Compound; Case; Theory; Zr-Ge distance [Å]; Zr-Cl distance (center to ligand) [Å]; Smallest Cl-Zr-Cl angle [degrees]; Largest Cl-Zr-Cl angle [degrees]; Smallest Cl-Zr-Ge angle [degrees]; Largest Cl-Zr-Ge angle [degrees]
gaseous Zr(GeH3)Cl3⁺; doublet, cation of: trichloro(germyl)zirconium; ωB97X-D3(BJ); 2.857; 2.277; 115; 117; 93; 119